At the optPBE-vdW level, a (101) film of Ti2Pd (about 12 Å thick, with Bi for the outermost Ti) shows a density of states within about 0.2 eV of the Fermi level of 0.791 states/eV per atom.
According to DFT (PBEsol), a (110)-oriented surface of W₂NbGe₂Si₄ (#107) (film thickness 4.6 Å) has a density of states within about 0.2 eV of the Fermi level of 0.589 states/eV per atom.
At the DFT (PBEsol) level, a (112̄0)-oriented surface of SnAg₆Mg₈ (#148) (film thickness 8.0 Å) (remark: doubtful) shows a density of states within about 0.2 eV of the Fermi level of 0.356 states/eV per atom.
At the optB86b-vdW level, a (100)-oriented surface of CuIr₂Nb (#139) (film thickness 7.9 Å) shows a density of states within about 0.2 eV of the Fermi level of 0.904 states/eV per atom.